Relaxed structures from a DFT study of AlAs (F-43m); under a constant hydrostatic pressure of 8 GPa, in tension along [111]

They can include metastable forms, forms that only their symmetry keeps from distorting, and reference structures, such as a clean host or a free molecule. Many lattices were held, and may come from another functional.

The crystal (AlAs), relaxed in r2SCAN with its tensile strain held at 1% and its other strains free, under a hydrostatic pressure of 8 GPa:
{"group": "R3m", "cell": {"a": 3.887, "c": 9.642}, "sites": [["Al", "3a", 0, 0, 0.9993], ["As", "3a", 0, 0, 0.7507]]}

The crystal (AlAs), relaxed in r2SCAN with its tensile strain held at 2.5% and its other strains free, under a hydrostatic pressure of 8 GPa:
{"group": "R3m", "cell": {"a": 3.873, "c": 9.785}, "sites": [["Al", "3a", 0, 0, 0.0017], ["As", "3a", 0, 0, 0.2483]]}

The crystal (AlAs), relaxed in r2SCAN with its tensile strain held at 5% and its other strains free, under a hydrostatic pressure of 8 GPa:
{"group": "R3m", "cell": {"a": 3.85, "c": 10.024}, "sites": [["Al", "3a", 0, 0, 0.9969], ["As", "3a", 0, 0, 0.7531]]}

The crystal (AlAs), relaxed in r2SCAN with its tensile strain held at 7.5% and its other strains free, under a hydrostatic pressure of 8 GPa:
{"group": "R3m", "cell": {"a": 3.83, "c": 10.263}, "sites": [["Al", "3a", 0, 0, 0.9958], ["As", "3a", 0, 0, 0.7542]]}

The crystal (AlAs), relaxed in r2SCAN with its tensile strain held at 10% and its other strains free, under a hydrostatic pressure of 8 GPa:
{"group": "R3m", "cell": {"a": 3.813, "c": 10.501}, "sites": [["Al", "3a", 0, 0, 0.0049], ["As", "3a", 0, 0, 0.2451]]}

The crystal (AlAs), relaxed in r2SCAN with its tensile strain held at 12.5% and its other strains free, under a hydrostatic pressure of 8 GPa:
{"group": "R3m", "cell": {"a": 3.799, "c": 10.74}, "sites": [["Al", "3a", 0, 0, 0.9947], ["As", "3a", 0, 0, 0.7553]]}

The crystal (AlAs), relaxed in r2SCAN with its tensile strain held at 15% and its other strains free, under a hydrostatic pressure of 8 GPa:
{"group": "R3m", "cell": {"a": 3.786, "c": 10.979}, "sites": [["Al", "3a", 0, 0, 0.9946], ["As", "3a", 0, 0, 0.7554]]}

The crystal (AlAs), relaxed in r2SCAN with its tensile strain held at 17.5% and its other strains free, under a hydrostatic pressure of 8 GPa:
{"group": "R3m", "cell": {"a": 3.778, "c": 11.217}, "sites": [["Al", "3a", 0, 0, 0.005], ["As", "3a", 0, 0, 0.245]]}

The crystal (AlAs), relaxed in r2SCAN with its tensile strain held at 20% and its other strains free, under a hydrostatic pressure of 8 GPa:
{"group": "R3m", "cell": {"a": 3.77, "c": 11.456}, "sites": [["Al", "3a", 0, 0, 0.0046], ["As", "3a", 0, 0, 0.2454]]}

The crystal (AlAs), relaxed in r2SCAN with its tensile strain held at 25% and its other strains free, under a hydrostatic pressure of 8 GPa:
{"group": "R3m", "cell": {"a": 3.768, "c": 11.934}, "sites": [["Al", "3a", 0, 0, 0.9985], ["As", "3a", 0, 0, 0.7515]]}

The crystal (AlAs), relaxed in r2SCAN with its tensile strain held at 22.5% and its other strains free, under a hydrostatic pressure of 8 GPa:
{"group": "R3m", "cell": {"a": 3.769, "c": 11.695}, "sites": [["Al", "3a", 0, 0, 0.9969], ["As", "3a", 0, 0, 0.7531]]}

The crystal (AlAs), relaxed in PBEsol with its tensile strain held at 1% and its other strains free, under a hydrostatic pressure of 8 GPa:
{"group": "R3m", "cell": {"a": 3.882, "c": 9.63}, "sites": [["Al", "3a", 0, 0, 0.0008], ["As", "3a", 0, 0, 0.2492]]}

The crystal (AlAs), relaxed in PBEsol with its tensile strain held at 2.5% and its other strains free, under a hydrostatic pressure of 8 GPa:
{"group": "R3m", "cell": {"a": 3.865, "c": 9.773}, "sites": [["Al", "3a", 0, 0, 0.9982], ["As", "3a", 0, 0, 0.7518]]}

The crystal (AlAs), relaxed in PBEsol with its tensile strain held at 5% and its other strains free, under a hydrostatic pressure of 8 GPa:
{"group": "R3m", "cell": {"a": 3.841, "c": 10.011}, "sites": [["Al", "3a", 0, 0, 0.9966], ["As", "3a", 0, 0, 0.7534]]}

The crystal (AlAs), relaxed in PBEsol with its tensile strain held at 7.5% and its other strains free, under a hydrostatic pressure of 8 GPa:
{"group": "R3m", "cell": {"a": 3.818, "c": 10.25}, "sites": [["Al", "3a", 0, 0, 0.9954], ["As", "3a", 0, 0, 0.7546]]}

The crystal (AlAs), relaxed in PBEsol with its tensile strain held at 10% and its other strains free, under a hydrostatic pressure of 8 GPa:
{"group": "R3m", "cell": {"a": 3.799, "c": 10.488}, "sites": [["Al", "3a", 0, 0, 0.0055], ["As", "3a", 0, 0, 0.2445]]}

The crystal (AlAs), relaxed in PBEsol with its tensile strain held at 12.5% and its other strains free, under a hydrostatic pressure of 8 GPa:
{"group": "R3m", "cell": {"a": 3.782, "c": 10.726}, "sites": [["Al", "3a", 0, 0, 0.9939], ["As", "3a", 0, 0, 0.7561]]}

The crystal (AlAs), relaxed in PBEsol with its tensile strain held at 15% and its other strains free, under a hydrostatic pressure of 8 GPa:
{"group": "R3m", "cell": {"a": 3.769, "c": 10.965}, "sites": [["Al", "3a", 0, 0, 0.0063], ["As", "3a", 0, 0, 0.2437]]}

The crystal (AlAs), relaxed in PBEsol with its tensile strain held at 17.5% and its other strains free, under a hydrostatic pressure of 8 GPa:
{"group": "R3m", "cell": {"a": 3.754, "c": 11.203}, "sites": [["Al", "3a", 0, 0, 0.9935], ["As", "3a", 0, 0, 0.7565]]}

The crystal (AlAs), relaxed in PBEsol with its tensile strain held at 20% and its other strains free, under a hydrostatic pressure of 8 GPa:
{"group": "R3m", "cell": {"a": 3.745, "c": 11.441}, "sites": [["Al", "3a", 0, 0, 0.9938], ["As", "3a", 0, 0, 0.7562]]}

The crystal (AlAs), relaxed in PBEsol with its tensile strain held at 27.5% and its other strains free, under a hydrostatic pressure of 8 GPa:
{"group": "R3m", "cell": {"a": 3.711, "c": 12.157}, "sites": [["Al", "3a", 0, 0, 0.0039], ["As", "3a", 0, 0, 0.2461]]}

The crystal (AlAs), relaxed in PBEsol with its tensile strain held at 22.5% and its other strains free, under a hydrostatic pressure of 8 GPa:
{"group": "R3m", "cell": {"a": 3.735, "c": 11.68}, "sites": [["Al", "3a", 0, 0, 0.0053], ["As", "3a", 0, 0, 0.2447]]}

The crystal (AlAs), relaxed in PBEsol with its tensile strain held at 30% and its other strains free, under a hydrostatic pressure of 8 GPa:
{"group": "R3m", "cell": {"a": 3.701, "c": 12.395}, "sites": [["Al", "3a", 0, 0, 0.003], ["As", "3a", 0, 0, 0.247]]}

The crystal (AlAs), relaxed in PBEsol with its tensile strain held at 25% and its other strains free, under a hydrostatic pressure of 8 GPa:
{"group": "R3m", "cell": {"a": 3.72, "c": 11.918}, "sites": [["Al", "3a", 0, 0, 0.9951], ["As", "3a", 0, 0, 0.7549]]}

The crystal (AlAs), relaxed in RPBE with its tensile strain held at 1% and its other strains free, under a hydrostatic pressure of 8 GPa:
{"group": "R3m", "cell": {"a": 3.934, "c": 9.757}, "sites": [["Al", "3a", 0, 0, 0.0007], ["As", "3a", 0, 0, 0.2493]]}

The crystal (AlAs), relaxed in RPBE with its tensile strain held at 2.5% and its other strains free, under a hydrostatic pressure of 8 GPa:
{"group": "R3m", "cell": {"a": 3.919, "c": 9.902}, "sites": [["Al", "3a", 0, 0, 0.0017], ["As", "3a", 0, 0, 0.2483]]}

The crystal (AlAs), relaxed in RPBE with its tensile strain held at 5% and its other strains free, under a hydrostatic pressure of 8 GPa:
{"group": "R3m", "cell": {"a": 3.896, "c": 10.143}, "sites": [["Al", "3a", 0, 0, 0.0031], ["As", "3a", 0, 0, 0.2469]]}

The crystal (AlAs), relaxed in RPBE with its tensile strain held at 7.5% and its other strains free, under a hydrostatic pressure of 8 GPa:
{"group": "R3m", "cell": {"a": 3.875, "c": 10.385}, "sites": [["Al", "3a", 0, 0, 0.9959], ["As", "3a", 0, 0, 0.7541]]}

The crystal (AlAs), relaxed in RPBE with its tensile strain held at 10% and its other strains free, under a hydrostatic pressure of 8 GPa:
{"group": "R3m", "cell": {"a": 3.858, "c": 10.626}, "sites": [["Al", "3a", 0, 0, 0.0049], ["As", "3a", 0, 0, 0.2451]]}

The crystal (AlAs), relaxed in RPBE with its tensile strain held at 12.5% and its other strains free, under a hydrostatic pressure of 8 GPa:
{"group": "R3m", "cell": {"a": 3.842, "c": 10.868}, "sites": [["Al", "3a", 0, 0, 0.0052], ["As", "3a", 0, 0, 0.2448]]}

The crystal (AlAs), relaxed in RPBE with its tensile strain held at 15% and its other strains free, under a hydrostatic pressure of 8 GPa:
{"group": "R3m", "cell": {"a": 3.83, "c": 11.109}, "sites": [["Al", "3a", 0, 0, 0.0053], ["As", "3a", 0, 0, 0.2447]]}

The crystal (AlAs), relaxed in RPBE with its tensile strain held at 17.5% and its other strains free, under a hydrostatic pressure of 8 GPa:
{"group": "R3m", "cell": {"a": 3.82, "c": 11.351}, "sites": [["Al", "3a", 0, 0, 0.005], ["As", "3a", 0, 0, 0.245]]}

The crystal (AlAs), relaxed in RPBE with its tensile strain held at 20% and its other strains free, under a hydrostatic pressure of 8 GPa:
{"group": "R3m", "cell": {"a": 3.811, "c": 11.592}, "sites": [["Al", "3a", 0, 0, 0.0046], ["As", "3a", 0, 0, 0.2454]]}

The crystal (AlAs), relaxed in RPBE with its tensile strain held at 25% and its other strains free, under a hydrostatic pressure of 8 GPa:
{"group": "R3m", "cell": {"a": 3.807, "c": 12.075}, "sites": [["Al", "3a", 0, 0, 0.9982], ["As", "3a", 0, 0, 0.7518]]}

The crystal (AlAs), relaxed in RPBE with its tensile strain held at 27.5% and its other strains free, under a hydrostatic pressure of 8 GPa:
{"group": "R3m", "cell": {"a": 3.809, "c": 12.317}, "sites": [["Al", "3a", 0, 0, 0.9999], ["As", "3a", 0, 0, 0.2501]]}

The crystal (AlAs), relaxed in RPBE with its tensile strain held at 22.5% and its other strains free, under a hydrostatic pressure of 8 GPa:
{"group": "R3m", "cell": {"a": 3.808, "c": 11.834}, "sites": [["Al", "3a", 0, 0, 0.9967], ["As", "3a", 0, 0, 0.7533]]}
